First-principles data

r²SCAN on r²SCAN+rVV10 geometries run on dehydrated amorphous SiO₂ with strained, exposed Si sites and 1.4 free OH/nm², reacted EtSH (split into C2H5S (on Si) and H (on O)), at a coverage of 0.69/nm² (remark: one small patch, and a learned potential made the glass; the surface is metastable, as it has a lower form; other products may be lower) finished: shift of the vacuum level by the adsorbate (relative to the adsorbate-free surface) = 0.15 eV